DFT results

A Si-for-S substitution (SiS) (site 7 of 7) in CdAg₄Ge₂S₇ (Cc) (on 1 of 14 sublattice sites) was studied in hybrid DFT (HSE06), where its substitution energy E_sub equals 2.6 eV. Within DFT-PBEsol, Fe substituting for Ru (site 2 of 2) in Mg3RuO6 (R-3) (1 in 4) is found to have a substitution energy E_sub of -0.2 eV. A Sn-for-Sb substitution (SnSb) in NaKRbSb (F4̄3m) (on 1 of 8 sublattice sites) was studied in DFT (r2SCAN), where its substitution energy E_sub equals 1.9 eV. Ru substituting for Ca in Ca2Nb2O7 (Fd-3m) (1 in 8) was studied in SevenNet-l3i5 (machine-learned potential), where its substitution energy E_sub equals 7.4 eV. An In-for-Te substitution (InTe) in beta-GaTe (on 1 of 16 sublattice sites) was studied in r²SCAN+D3(BJ), where its substitution energy E_sub equals 2.3 eV. Within DFT (r2SCAN), a S-for-O substitution (SO) (next to 1 Cr, 2 Ni and 1 Zn) in NiCrZnO₄ (Imma) (on 1 of 16 sublattice sites) is found to have a substitution energy E_sub of 2.6 eV. A Br-for-Se substitution (BrSe) (site 1 of 4) in TaSe₂ (P6̄m2) (on 1 of 24 sublattice sites) was studied in PET-MAD-S 1.6 (machine-learned potential) (remark: doubtful: it includes the strain energy of another functional's geometry), where its substitution energy E_sub equals -0.4 eV. Within DFT (LDA), In substituting for Al (site 2 of 3) in GaAlP2 (C2) (1 in 9) (remark: doubtful: it includes the strain energy of another functional's geometry) is found to have a substitution energy E_sub of 1.0 eV.